{"formula": "KPbVO5", "sg": "C2/c", "xc": "DFT (r2SCAN)", "calculated energy band gap [eV]": 1.8}
{"formula": "MgRh3Al2", "sg": "P4/mmm", "xc": "DFT (r2SCAN)", "heat of formation [eV/atom]": -1.0}
{"formula": "CoInZrSe3", "sg": "Cmcm", "xc": "DFT (r2SCAN)", "heat of formation [eV/atom]": -0.9}
{"formula": "LiCaNb2O6F", "sg": "I-4m2", "xc": "hybrid DFT (HSE06)", "calculated energy band gap [eV]": 3.4}
{"formula": "Tl3AcSb2Te6", "sg": "C2/m", "xc": "r²SCAN+rVV10", "heat of formation [eV/atom]": -0.6}
{"formula": "C6H8N2O3S", "sg": "P2_1/c", "xc": "r²SCAN+rVV10", "ΔE(VB1–VB2) [eV]": 0.00}
{"formula": "IrGaAl4", "sg": "I4_1/amd", "xc": "DFT (r2SCAN)", "average volume per atom [Å³ per atom]": 17}
{"formula": "MgVN2", "sg": "P2/c", "xc": "hybrid DFT (HSE06)", "calculated minimum vertical gap between the valence and conduction bands [eV]": 1.63}